First-principles data

| Formula | Symmetry | Case | Method | Remark | Seebeck coefficient at 600 K and a carrier concentration of 1e+18 cm⁻³ [μV/K] | Seebeck coefficient at 600 K and a carrier concentration of 1e+19 cm⁻³ [μV/K] | Seebeck coefficient at 600 K and a carrier concentration of 1e+20 cm⁻³ [μV/K] | Seebeck coefficient at 600 K and a carrier concentration of 1e+21 cm⁻³ [μV/K] |
|---|---|---|---|---|---|---|---|---|
| Bi6SeO12 | R-3, no. 148 | valence-band holes | HSE06 with spin–orbit coupling | - | 729 | 531 | 334 | 148 |
| InSnSbSe | R3m, no. 160 | valence-band holes | r2SCAN with spin–orbit coupling | The undoped crystal's own electrons and holes change the coefficient by 10 μV/K or more up to 10²⁰ per cm³ at 300 K, up to 10²⁰ at 600 K and up to 10²¹ at 900 K, and the second set's often at heavier doping and lower temperature too. Those values hang on the overlap, and on giving electrons and holes the same relaxation time. r2SCAN can close a real gap. HSE06 gives these bands no gap | 27 | 29 | 46 | 41 |